First-principles data

With DFT (r2SCAN), we obtain for hexagonal lanthanum(III) oxide (+1% uniaxial strain parallel to [11̄00]) a mean transverse strain of -0.414 %.
With DFT (r2SCAN), we obtain for TaLi₇O₆ (R3) (-1.2% uniaxial strain parallel to [0001]) a mean transverse strain of 0.349 %.
Calculations on Ba2CoGa (R3m) (+0.5% uniaxial strain along [11-20]) with DFT (r2SCAN) yield a mean transverse strain of -0.203 %.
With DFT (r2SCAN), we obtain for MgCu2GeSe4 (I-42m) (+3% uniaxial strain along [001]) a mean transverse strain of -1.082 %.
With hybrid DFT (HSE06), we obtain for NaAg4Cl5 (I4/mmm) (+0.75% uniaxial strain along [001]) a mean transverse strain of -0.275 %.
With hybrid DFT (HSE06), we obtain for Bi₂Ca₂Sr₂S (I4/mmm) (-3% uniaxial strain parallel to [001]) a mean transverse strain of 0.449 %.
Calculations on Sn₂ZrS₄Se₂ (P3m1) (+3% uniaxial strain parallel to [112̄0]) with r2SCAN+D3(BJ) yield a mean transverse strain of -0.766 %.
With DFT (r2SCAN), we obtain for Zn₃CdSe₃Te (P3m1) (+0.75% uniaxial strain parallel to [112̄0]) a mean transverse strain of -0.220 %.
With DFT (r2SCAN), we obtain for anti-CdI2-type Ti2O (P-3m1) (-2% uniaxial strain along [1-100]) a mean transverse strain of 0.515 %.
Calculations on IrKS₂ (R3m) (+1.5% uniaxial strain parallel to [0001]) with hybrid DFT (HSE06) yield a mean transverse strain of -0.240 %.
With DFT (r2SCAN), we obtain for PbB2SnO6 (R-3) (+1% uniaxial strain along [0001]) a mean transverse strain of -0.249 %.
With DFT (r2SCAN), we obtain for IrCsTe₂ (R3̄m) (+2.25% uniaxial strain parallel to [0001]) a mean transverse strain of -0.400 %.